Simulation summary

Formula; Space group; Case; Functional; Remark; Result
monoclinic VSnPtSe6; Cm, #8; nanosheet, 1 layer; r²SCAN+D3(BJ); doubtful; ionization potential (IP) 5.55 eV
monoclinic MnPdTe4 (010) surface; C2/m, #12; 6.0 Å film; r2SCAN; -; E_surf 0.50 J m-2
triclinic In3N2P; P1, #1; neutral In self-interstitial, 24-atom cell, from the pure elements; MACE-MPA-0+D3(BJ) (machine-learned potential); -; defect formation energy 2.99 eV
orthorhombic Sr3SiS; Imma, #74; -; MACE-MPA-0 (machine-learned potential); -; volume 34.4 Å3/atom
A15 Ta3Au; Pm-3n, #223; Au-site Ir, 1 in 8; PBEsol; -; N(E) within ~0.4 eV of EF 1.041 states/eV per atom
monoclinic Rb2TaF2Br4 (110) surface; C2/m, #12; 17.8 Å film; vdW-DF2; -; workfunction 3.67 eV
Ti2GeN; P63/mmc; -; PBEsol; -; N(E) within ~0.4 eV of EF 0.529 states/eV per atom
LiNbO3-type lithium metatantalate; -; Ta-site Rh, 1 in 8; revTPSS; -; "net spin magnetisation per cell 2 μB; maximum site-projected spin moment 0.997 μB"
NbVN2; Imm2; (100) surface, 7.1 Å film; PBEsol; -; "N(E) within ~0.2 eV of EF 0.379 states/eV per atom; electron spin polarization in an energy window around EF 22.51 %"
Ba2MgSeO6; Fm-3m; (110) surface, 5.6 Å film; HSE06; -; calculated energy gap 2.98 eV
orthorhombic iridium monoboride; Cmcm, #63; Ir-site Mn, 1 in 16; PBEsol; -; substitution energy E_sub 0.44 eV
tetragonal U2Ni2Sn; P4/mbm, #127; -; HISS; -; net spin moment 0.84 μ_B/atom